Compound & Space group & Case & Method & Remark & Result \\
\hline
adsorbate-free Cu (111) facet & - & surface Cu atom (bonded to 9 Cu, and to C of the adsorbate; 0.1 Å above the adsorbate-free surface's top heavy atom; one of 6 alike) beside the adsorbed product of the step W(CO)5* → W(CO)4* + CO* (earlier: W(CO)6 dissociates at its bond to CO), surface coverage 1.14 nm⁻² & r2SCAN on r2SCAN+rVV10 geometries & the product may have lower forms & initial-state Bader charge of Cu (no core hole) 0.11 e; Bader charge of Cu with the core hole (hole charge included) 0.57 e; initial-state ΔBE(Cu 2p3/2) range across like atoms (max − min) 0.12 eV \\
cubic dicopper oxide & Pn$\bar{3}$m & H–Cl complex (H$_\text{i}$–Cl$_\text{O}$), charge -2, atom: Cu with 1 H at 1.76 Å, 1 O at 2.04 Å and 4 Cu at 2.45 to 2.64 Å, 1.4 Å from the defect & DFT-r2SCAN & - & ground-state partial charge on copper from Bader analysis 0.29 e; Cu Bader charge variation ΔQ with respect to the perfect lattice -0.26 e \\